Calculated properties

Ti2AuC in R-3m | r²SCAN | nearest neighbours (Ti–C) 2.12 Å | nearest neighbours (Ti–Au) 2.85 Å
MnSn in P63/mmc | r²SCAN | nearest neighbours (Mn–Sn) 2.76 Å
orthorhombic Li₈PoSb₂ in No. 71 | r²SCAN | nearest neighbours (Li–Li) 2.72 Å | nearest neighbours (Li–Sb) 2.80 Å | nearest neighbours (Li–Po) 2.88 Å
monoclinic CuGe₂O₈Y₂ in No. 8 | r²SCAN | nearest neighbours (Ge–O) 1.75 Å | nearest neighbours (Cu–O) 1.88 Å | nearest neighbours (Y–O) 2.23 Å
orthorhombic Cr₂NiPt₅ in No. 55 | r²SCAN | nearest neighbours (Ni–Pt) 2.63 Å | nearest neighbours (Cr–Pt) 2.66 Å
monoclinic Mn₂O₄V in No. 8 | r²SCAN+U | nearest neighbours (V–O) 1.85 Å | nearest neighbours (Mn–O) 1.96 Å
tetragonal CaIrPtSi₂ in No. 129 | r²SCAN | nearest neighbours (Ir–Si) 2.41 Å | nearest neighbours (Pt–Si) 2.43 Å | nearest neighbours (Ca–Pt) 3.15 Å
orthorhombic As₃Fe₂Mn₃Rh in No. 38 | r²SCAN | nearest neighbours (Fe–As) 2.38 Å | nearest neighbours (Rh–As) 2.43 Å | nearest neighbours (Mn–As) 2.51 Å
monoclinic Hf₄Mn₃Rh in No. 10 | r²SCAN | nearest neighbours (Hf–Mn) 2.76 Å | nearest neighbours (Hf–Rh) 2.79 Å
orthorhombic Pt₅Y in No. 65 | r²SCAN | nearest neighbours (Pt–Pt) 2.77 Å | nearest neighbours (Y–Pt) 2.85 Å
C13H11N3O2S in P-1 | r²SCAN+rVV10 | nearest neighbours (C–H) 1.08 Å | nearest neighbours (N–N) 1.28 Å | nearest neighbours (C–N) 1.37 Å | nearest neighbours (C–C) 1.38 Å | nearest neighbours (O–S) 1.43 Å
orthorhombic BiCs₅F₂O₄ in No. 38 | r²SCAN+rVV10 | nearest neighbours (Bi–O) 2.00 Å | nearest neighbours (Cs–O) 2.88 Å | nearest neighbours (Cs–F) 2.89 Å
orthorhombic CdMgO₄Pd in No. 74 | r²SCAN | nearest neighbours (Pd–O) 2.01 Å | nearest neighbours (Mg–O) 2.05 Å | nearest neighbours (Cd–O) 2.10 Å
BaAu6In4 in P-6 | r²SCAN | nearest neighbours (Au–In) 2.72 Å | nearest neighbours (Ba–Au) 3.48 Å
trigonal BiPRb₂Sn₂ in No. 156 | r²SCAN+rVV10 | nearest neighbours (Sn–P) 2.73 Å | nearest neighbours (Sn–Bi) 2.92 Å | nearest neighbours (Rb–P) 3.39 Å | nearest neighbours (Rb–Bi) 3.67 Å
monoclinic Mo₈TaW₂ in No. 12 | r²SCAN | nearest neighbours (Mo–Mo) 2.70 Å | nearest neighbours (W–Mo) 2.73 Å | nearest neighbours (Ta–Mo) 2.75 Å
orthorhombic AgGaO₄Pt in No. 74 | r²SCAN | nearest neighbours (Ga–O) 1.99 Å | nearest neighbours (Pt–O) 2.04 Å | nearest neighbours (Ag–O) 2.20 Å
triclinic Fe₅O₁₅Sr₆ in No. 1 | r²SCAN+U | nearest neighbours (Fe–O) 1.82 Å | nearest neighbours (Sr–O) 2.38 Å
rhombohedral K₄O₁₂RaU₃ in No. 166 | r²SCAN | nearest neighbours (U–O) 1.89 Å | nearest neighbours (K–O) 2.52 Å | nearest neighbours (Ra–O) 3.02 Å
orthorhombic Na₅O₄Pb in No. 59 | r²SCAN | nearest neighbours (Pb–O) 2.16 Å | nearest neighbours (Na–O) 2.30 Å
orthorhombic AsPdS in No. 31 | r²SCAN | nearest neighbours (As–S) 2.27 Å | nearest neighbours (Pd–S) 2.47 Å
orthorhombic Ag₃Zn₅ in No. 65 | r²SCAN | nearest neighbours (Zn–Zn) 2.63 Å | nearest neighbours (Ag–Zn) 2.70 Å
triclinic C₉H₁₆N₂O₃ in No. 2 | r²SCAN+rVV10 | nearest neighbours (H–O) 0.98 Å | nearest neighbours (C–H) 1.09 Å | nearest neighbours (C–O) 1.23 Å | nearest neighbours (C–N) 1.34 Å
Zr4Co7Ge6 in Im-3m | r²SCAN | nearest neighbours (Co–Ge) 2.43 Å | nearest neighbours (Zr–Co) 2.78 Å
orthorhombic CaPdSr in No. 62 | r²SCAN | nearest neighbours (Ca–Pd) 3.02 Å | nearest neighbours (Sr–Pd) 3.13 Å
Sr2YPuO6 in P21/c | r²SCAN+U | nearest neighbours (Pu–O) 2.14 Å | nearest neighbours (Y–O) 2.26 Å | nearest neighbours (Sr–O) 2.50 Å
monoclinic NbSc₂ in No. 12 | r²SCAN | nearest neighbours (Nb–Nb) 2.65 Å | nearest neighbours (Sc–Nb) 2.97 Å | nearest neighbours (Sc–Sc) 3.09 Å
monoclinic CuF₈Zn₂ in No. 12 | r²SCAN | nearest neighbours (Cu–F) 1.85 Å | nearest neighbours (Zn–F) 1.89 Å
triclinic Al₂₃B₅₀ in No. 2 | r²SCAN | nearest neighbours (B–B) 1.72 Å | nearest neighbours (Al–B) 2.29 Å
orthorhombic CaO₃Te in No. 62 | r²SCAN | nearest neighbours (Te–O) 1.88 Å | nearest neighbours (Ca–O) 2.36 Å
CrSnS2 in C2/m | r²SCAN | nearest neighbours (Cr–S) 2.38 Å | nearest neighbours (Sn–S) 2.74 Å
orthorhombic Ta₅VW₆ in No. 71 | r²SCAN | nearest neighbours (V–W) 2.74 Å | nearest neighbours (Ta–W) 2.75 Å